DFT results

Within r²SCAN ΔSCF, the (Zn_Al + C_O) complex in α-Al2O3 (charge +1, atom: C with 2 O at 1.56 to 1.57 Å, 1 Zn at 2.01 Å and 2 Al at 2.02 to 2.16 Å, part of the defect) (remark: such values missed their lab check) is found to have a C 1s BE shift due to initial-state effects, relative to the C-on-Al defect at q = +1 of -5.10 eV.